Computed values

Within r2SCAN on HSE06 geometries, As on Si's site next to a vacancy of Si in diamond cubic Si [Fd-3m] (charge 0, spin 1/2, about Cs symmetry, nucleus: Si with 4 Si at 2.36 Å, 5.92 Å from the atom with the most spin, mean of 2 alike) is found to have a net spin on the atom (in its Voronoi cell) of 0.016 electrons.